Simulation summary

When ordered ZnSe₀.₂₅S₀.₅Te₀.₂₅ in Cm, #8 (ε = +3.6% along [100], all other strain components zero) is calculated with Stillinger-Weber (force field), the lowest optical phonon frequency at Γ (imaginary shown as negative) is 83.36 cm^-1.